DFT results

Formula	Symmetry	Case	Functional	Mean absolute local magnetic moment [μ_B]	Maximum absolute atomic magnetic moment [μ_B]
CoSi	P213	antisite disorder, long-range order parameter 0.75, where 1 is ordered and 0 random, begun with parallel moments	DFT-PBEsol	0.08	1.39